{"compound": "amorphous Ga-Zn-O with Ga:Zn = 2:1", "system": "Ga atom (bonded to 4 O; 2.38 Å from the defect) at interstitial H (charge +1; as a hydroxyl; nearest metals Zn at 2.3 Å, Ga at 2.4 Å, Zn at 2.5 Å, Ga at 2.7 Å and Ga at 3.2 Å)", "method": "LAK on r²SCAN geometries", "remark": "such values missed their lab check; a learned potential made the glass; includes a lasting rearrangement of the glass", "C_Q(⁷¹Ga) [MHz]": 12.7}
{"compound": "Si(111), with one F on each top Si atom", "system": "etch step (*Si)2SiF2 + Br(g) → (*Si)SiBrF2 + *Si• (Br• breaking the Si-Si back bond; once the site has reacted with 1 F2), 1.15 nm² cell", "method": "r²SCAN+rVV10", "remark": "an adsorbed atom starts beneath the surface; the path was followed in a higher electronic state; without the halogen atom's spin-orbit coupling", "ZPVE correction to ΔE_rxn (product relative to separated reactants) [eV]": 0.01}